With DD-PBE0 on HSE06 geometries, we obtain for a Zn-for-Sn substitution (Zn_Sn) in tetragonal rutile tin(IV) oxide (charge 0, spin 1, about C2v symmetry, nucleus: Sn with 6 O at 2.01 to 2.14 Å, 2.14 Å from the atom with the most spin, mean of 2 alike) (remark: a lower, rearranged state exists; the isotropic part lacks core polarization) an isotropic ¹¹⁹Sn hyperfine coupling a of 75.9 MHz and an axial ¹¹⁹Sn hyperfine coupling b (A∥ = a + 2b) of 2.80 MHz.